First-principles data

With DFT-r2SCAN, we obtain for a Zn atom (with a share of the trapped electrons; neighbours O at 1.98, 2.01 and 2.08 Å; nearest metal Ga at 2.50 Å; 1.42 Å from the defect) at an O vacancy holding one H (charge -1; as H on metal; the missing O was bonded to 2 Ga and 1 Zn; nearest metals Zn at 1.4 Å, Ga at 1.4 Å, Ga at 2.0 Å, Zn at 3.4 Å and Zn at 3.7 Å) in amorphous phase of InGaZnO₄ (3 K/ps quench) (remark: a learned potential made the glass; it may ionize in a larger cell; metals trap two of the electrons, and in HSE06 such forms are almost never as stable as charge +1) an increase in s-electron count within the atomic sphere relative to the same atom without the defect of 0.05.
With DFT-r2SCAN, we obtain for an In atom (with a share of the trapped electrons; neighbours O at 2.15, 2.22, 2.26, 2.27 and 2.30 Å; nearest metal In at 2.81 Å; 2.7 Å from the defect) at interstitial H (charge -1; as a hydroxyl; nearest metals Zn at 2.3 Å, Ga at 2.5 Å, In at 2.7 Å, In at 2.7 Å and In at 2.7 Å) in non-crystalline In–Ga–Zn oxide with [In]:[Ga]:[Zn] = 3:2:1 (remark: a learned potential made the glass; it may ionize in a larger cell; metals trap two of the electrons, and in HSE06 such forms are almost never as stable as charge +1; includes a lasting rearrangement of the glass) an increase in s-electron count within the atomic sphere relative to the same atom without the defect of 0.08.
Calculations on a Zn atom (with a share of the trapped electrons; neighbours O at 1.94 and 2.00 Å; nearest metal Zn at 2.43 Å; 2.22 Å from the defect) at an O vacancy holding one H (charge -1; as H on metal; the missing O was bonded to 4 Zn; nearest metals Zn at 1.7 Å, Zn at 2.1 Å, Zn at 2.2 Å, Zn at 2.7 Å and Ga at 3.1 Å) in amorphous Ga-Zn-O with Ga:Zn = 1:5 with DFT-r2SCAN (remark: a learned potential made the glass; it may ionize in a larger cell; metals trap two of the electrons, and in HSE06 such forms are almost never as stable as charge +1) yield an increase in s-electron count within the atomic sphere relative to the same atom without the defect of 0.07.
Calculations on a Ga atom (with a share of the trapped electrons; neighbours O at 1.81, 1.93 and 1.95 Å; nearest metal Ga at 2.42 Å; 1.34 Å from the defect) at an O vacancy (charge 0; the missing O was bonded to 3 Ga; nearest metals Ga at 1.3 Å, Ga at 1.8 Å, Ga at 1.9 Å, Ga at 3.2 Å and Ga at 3.4 Å) in amorphous Ga₂O₃ with DFT-r2SCAN (remark: a learned potential made the glass; includes a lasting rearrangement of the glass) yield an increase in s-electron count within the atomic sphere relative to the same atom without the defect of 0.14.
Calculations on a Ga atom (with a share of the trapped electrons; neighbours O at 1.83, 1.93 and 1.94 Å; nearest metal Ga at 2.58 Å; 1.51 Å from the defect) at an O vacancy (charge 0; the missing O was bonded to 3 Ga; nearest metals Ga at 1.4 Å, Ga at 1.5 Å, Ga at 2.1 Å, Ga at 3.2 Å and Ga at 3.3 Å) in amorphous Ga-Zn-O with Ga:Zn = 5:1 with DFT-r2SCAN (remark: a learned potential made the glass) yield an increase in s-electron count within the atomic sphere relative to the same atom without the defect of 0.08.
With DFT-r2SCAN, we obtain for a Zn atom (with a share of the trapped electrons; neighbours O at 2.00, 2.03 and 2.10 Å; nearest metal Zn at 2.52 Å; 2.41 Å from the defect) at interstitial H (charge -1; as a hydroxyl; nearest metals Zn at 2.2 Å, Zn at 2.4 Å, Zn at 2.4 Å, Zn at 2.4 Å and Zn at 2.4 Å) in amorphous In-Zn-O with In:Zn = 1:3 (remark: a learned potential made the glass; it may ionize in a larger cell; metals trap two of the electrons, and in HSE06 such forms are almost never as stable as charge +1) an increase in s-electron count within the atomic sphere relative to the same atom without the defect of 0.09.
Calculations on an In atom (with a share of the trapped electrons; neighbours O at 2.09, 2.29, 2.37 and 2.52 Å; nearest metal Zn at 2.97 Å; 1.81 Å from the defect) at an O vacancy (charge 0; the missing O was bonded to 2 In, 1 Ga and 1 Zn; nearest metals Zn at 1.8 Å, In at 1.8 Å, Ga at 2.3 Å, In at 2.6 Å and Zn at 3.3 Å) in amorphous In-Ga-Zn oxide (In:Ga:Zn = 1:3:6) with DFT-r2SCAN (remark: a learned potential made the glass; it may ionize in a larger cell) yield an increase in s-electron count within the atomic sphere relative to the same atom without the defect of 0.21.
With DFT-r2SCAN, we obtain for an In atom (with a share of the trapped electrons; neighbours O at 2.12, 2.15, 2.18 and 2.62 Å; nearest metal In at 2.72 Å; 2.85 Å from the defect) at interstitial H (charge -1; as a hydroxyl; nearest metals Ga at 2.4 Å, In at 2.5 Å, In at 2.8 Å, Ga at 2.9 Å and Ga at 3.0 Å) in amorphous In-Ga-O with In:Ga = 1:2 (remark: a learned potential made the glass; it may ionize in a larger cell; metals trap two of the electrons, and in HSE06 such forms are almost never as stable as charge +1) an increase in s-electron count within the atomic sphere relative to the same atom without the defect of 0.23.
Calculations on an In atom (with a share of the trapped electrons; neighbours O at 2.13, 2.18, 2.21, 2.22 and 2.62 Å; nearest metal In at 2.93 Å; 2.56 Å from the defect) at interstitial H (charge -1; as a hydroxyl; nearest metals Zn at 2.5 Å, In at 2.6 Å, In at 2.7 Å, Zn at 2.8 Å and In at 2.8 Å) in amorphous In-Zn-O with In:Zn = 1:1 with DFT-r2SCAN (remark: a learned potential made the glass; it may ionize in a larger cell; metals trap two of the electrons, and in HSE06 such forms are almost never as stable as charge +1; includes a lasting rearrangement of the glass) yield an increase in s-electron count within the atomic sphere relative to the same atom without the defect of 0.06.
Calculations on a Zn atom (with a share of the trapped electrons; neighbours O at 1.96, 1.99 and 2.08 Å; nearest metal Zn at 2.46 Å; 2.44 Å from the defect) at interstitial H (charge -1; as a hydroxyl; nearest metals Ga at 2.4 Å, Zn at 2.4 Å, Zn at 2.6 Å, Zn at 2.7 Å and Zn at 2.9 Å) in non-crystalline In–Ga–Zn oxide with [In]:[Ga]:[Zn] = 2:1:2 with DFT-r2SCAN (remark: a learned potential made the glass; metals trap two of the electrons, and in HSE06 such forms are almost never as stable as charge +1; includes a lasting rearrangement of the glass) yield an increase in s-electron count within the atomic sphere relative to the same atom without the defect of 0.04.
Calculations on an In atom (with a share of the trapped electrons; neighbours O at 2.05, 2.10, 2.24 and 2.38 Å; nearest metal In at 2.89 Å; 2.71 Å from the defect) at interstitial H (charge -1; as a hydroxyl; nearest metals In at 2.7 Å, In at 2.7 Å, In at 2.8 Å, In at 3.0 Å and In at 3.1 Å) in amorphous In₂O₃ with DFT-r2SCAN (remark: a learned potential made the glass; it may ionize in a larger cell; metals trap two of the electrons, and in HSE06 such forms are almost never as stable as charge +1) yield an increase in s-electron count within the atomic sphere relative to the same atom without the defect of 0.08.
With DFT-r2SCAN, we obtain for an In atom (with a share of the trapped electrons; neighbours O at 2.13, 2.13 and 2.49 Å; nearest metal In at 2.95 Å; 2.92 Å from the defect) at interstitial H (charge -1; as a hydroxyl; nearest metals In at 2.7 Å, In at 2.7 Å, In at 2.9 Å, In at 3.0 Å and Ga at 3.0 Å) in non-crystalline In–Ga–Zn oxide with [In]:[Ga]:[Zn] = 3:1:1 (remark: a learned potential made the glass; metals trap two of the electrons, and in HSE06 such forms are almost never as stable as charge +1) an increase in s-electron count within the atomic sphere relative to the same atom without the defect of 0.31.
With DFT-r2SCAN, we obtain for an In atom (with a share of the trapped electrons; neighbours O at 2.17, 2.18, 2.20 and 2.25 Å; nearest metal Ga at 2.64 Å; 2.79 Å from the defect) at interstitial H (charge -1; as a hydroxyl; nearest metals Ga at 2.7 Å, In at 2.7 Å, In at 2.8 Å, In at 2.9 Å and In at 3.1 Å) in non-crystalline In–Ga–Zn oxide with [In]:[Ga]:[Zn] = 2:2:1 (remark: a learned potential made the glass; metals trap two of the electrons, and in HSE06 such forms are almost never as stable as charge +1) an increase in s-electron count within the atomic sphere relative to the same atom without the defect of 0.09.
Calculations on a Zn atom (with a share of the trapped electrons; neighbours O at 1.93, 1.98 and 2.01 Å; nearest metal In at 2.77 Å; 2.1 Å from the defect) at an O vacancy (charge 0; the missing O was bonded to 3 In and 1 Zn; nearest metals In at 1.2 Å, Zn at 2.1 Å, In at 2.3 Å, In at 3.1 Å and In at 3.2 Å) in amorphous In-Zn-O with In:Zn = 1:2 with DFT-r2SCAN (remark: a learned potential made the glass; the structure isn't a minimum in HSE06) yield an increase in s-electron count within the atomic sphere relative to the same atom without the defect of 0.04.
With DFT-r2SCAN, we obtain for a Zn atom (with a share of the trapped electrons; neighbours O at 1.91, 1.98 and 2.00 Å; nearest metal Zn at 2.46 Å; 4.1 Å from the defect) at interstitial H (charge -1; as a hydroxyl; nearest metals Zn at 2.4 Å, Zn at 2.5 Å, Zn at 2.5 Å, Zn at 2.5 Å and Zn at 2.6 Å) in amorphous In-Zn-O with In:Zn = 1:5 (remark: a learned potential made the glass; it may ionize in a larger cell; metals trap two of the electrons, and in HSE06 such forms are almost never as stable as charge +1) an increase in s-electron count within the atomic sphere relative to the same atom without the defect of 0.06.
With DFT-r2SCAN, we obtain for an In atom (with a share of the trapped electrons; neighbours O at 2.05, 2.10 and 2.15 Å; nearest metal In at 2.81 Å; 3.07 Å from the defect) at interstitial H (charge -1; as a hydroxyl; nearest metals In at 2.6 Å, In at 2.6 Å, Ga at 2.7 Å, Zn at 2.8 Å and In at 3.1 Å) in non-crystalline In–Ga–Zn oxide with [In]:[Ga]:[Zn] = 3:1:2 (remark: a learned potential made the glass; it may ionize in a larger cell; metals trap two of the electrons, and in HSE06 such forms are almost never as stable as charge +1) an increase in s-electron count within the atomic sphere relative to the same atom without the defect of 0.18.
With DFT-r2SCAN, we obtain for a Ga atom (with a share of the trapped electrons; neighbours O at 1.84, 1.86 and 1.99 Å; nearest metal Ga at 2.47 Å; 1.64 Å from the defect) at an O vacancy (charge 0; the missing O was bonded to 3 Ga; nearest metals Ga at 1.6 Å, Ga at 1.6 Å, Ga at 2.4 Å, Ga at 3.2 Å and Zn at 3.4 Å) in non-crystalline In–Ga–Zn oxide with [In]:[Ga]:[Zn] = 1:2:1 (remark: a learned potential made the glass) an increase in s-electron count within the atomic sphere relative to the same atom without the defect of 0.08.
With DFT-r2SCAN, we obtain for a Ga atom (with a share of the trapped electrons; neighbours O at 1.88, 1.89 and 1.99 Å; nearest metal In at 2.80 Å; 1.66 Å from the defect) at an O vacancy (charge 0; the missing O was bonded to 2 In, 1 Ga and 1 Zn; nearest metals Ga at 1.7 Å, In at 2.0 Å, In at 2.2 Å, Zn at 2.2 Å and Zn at 3.1 Å) in non-crystalline In–Ga–Zn oxide with [In]:[Ga]:[Zn] = 2:1:1 (remark: a learned potential made the glass; it may ionize in a larger cell) an increase in s-electron count within the atomic sphere relative to the same atom without the defect of 0.10.
With DFT-r2SCAN, we obtain for an In atom (with a share of the trapped electrons; neighbours O at 2.15, 2.18 and 2.36 Å; H at 1.99 Å; nearest metal Zn at 2.87 Å; 1.85 Å from the defect) at an O vacancy holding one H (charge -1; as H on metal; the missing O was bonded to 3 In and 1 Zn; nearest metals In at 1.8 Å, In at 2.0 Å, Zn at 2.1 Å, In at 3.2 Å and In at 3.4 Å) in amorphous In-Zn-O with In:Zn = 2:1 (remark: a learned potential made the glass; it may ionize in a larger cell; metals trap two of the electrons, and in HSE06 such forms are almost never as stable as charge +1; includes a lasting rearrangement of the glass) an increase in s-electron count within the atomic sphere relative to the same atom without the defect of 0.15.
Calculations on an In atom (with a share of the trapped electrons; neighbours O at 2.20, 2.20, 2.25 and 2.31 Å; nearest metal In at 2.99 Å; 1.68 Å from the defect) at an O vacancy (charge 0; the missing O was bonded to 3 In; nearest metals In at 1.7 Å, In at 2.1 Å, In at 2.1 Å, In at 3.1 Å and In at 3.6 Å) in non-crystalline In–Ga–Zn oxide with [In]:[Ga]:[Zn] = 10:1:1 with DFT-r2SCAN (remark: a learned potential made the glass) yield an increase in s-electron count within the atomic sphere relative to the same atom without the defect of 0.14.
Calculations on an In atom (with a share of the trapped electrons; neighbours O at 2.10, 2.17 and 2.28 Å; nearest metal Ga at 2.66 Å; 1.72 Å from the defect) at an O vacancy holding one H (charge -1; as H on metal; the missing O was bonded to 1 In, 2 Ga and 1 Zn; nearest metals Ga at 1.3 Å, In at 1.7 Å, Zn at 2.7 Å, Ga at 3.1 Å and Zn at 3.3 Å) in non-crystalline In–Ga–Zn oxide with [In]:[Ga]:[Zn] = 2:1:3 with DFT-r2SCAN (remark: a learned potential made the glass; metals trap two of the electrons, and in HSE06 such forms are almost never as stable as charge +1) yield an increase in s-electron count within the atomic sphere relative to the same atom without the defect of 0.15.
Calculations on an In atom (with a share of the trapped electrons; neighbours O at 2.06, 2.13, 2.25 and 2.27 Å; nearest metal Zn at 3.18 Å; 1.96 Å from the defect) at an O vacancy holding one H (charge -1; as H on metal; the missing O was bonded to 1 In, 1 Ga and 1 Zn; nearest metals In at 1.7 Å, In at 2.0 Å, In at 2.3 Å, Zn at 2.3 Å and Zn at 3.7 Å) in amorphous In-Ga-Zn oxide (In:Ga:Zn = 5:1:6) with DFT-r2SCAN (remark: a learned potential made the glass; the structure isn't a minimum in HSE06; metals trap two of the electrons, and in HSE06 such forms are almost never as stable as charge +1) yield an increase in s-electron count within the atomic sphere relative to the same atom without the defect of 0.06.
With DFT-r2SCAN, we obtain for a Ga atom (with a share of the trapped electrons; neighbours O at 1.85, 1.85 and 1.97 Å; nearest metal Ga at 2.51 Å; 1.62 Å from the defect) at an O vacancy (charge 0; the missing O was bonded to 3 Ga; nearest metals Ga at 1.4 Å, Ga at 1.6 Å, Ga at 2.1 Å, Ga at 2.8 Å and Ga at 3.4 Å) in amorphous In-Ga-Zn oxide (In:Ga:Zn = 1:4:1) (remark: a learned potential made the glass) an increase in s-electron count within the atomic sphere relative to the same atom without the defect of 0.09.
With DFT-r2SCAN, we obtain for an In atom (with a share of the trapped electrons; neighbours O at 2.17, 2.23, 2.24 and 2.25 Å; nearest metal Zn at 2.64 Å; 3.34 Å from the defect) at interstitial H (charge -1; as a hydroxyl; nearest metals Zn at 2.4 Å, Zn at 2.5 Å, In at 2.5 Å, In at 2.9 Å and In at 3.3 Å) in non-crystalline In–Ga–Zn oxide with [In]:[Ga]:[Zn] = 5:1:3 (remark: a learned potential made the glass; it may ionize in a larger cell; metals trap two of the electrons, and in HSE06 such forms are almost never as stable as charge +1; includes a lasting rearrangement of the glass) an increase in s-electron count within the atomic sphere relative to the same atom without the defect of 0.13.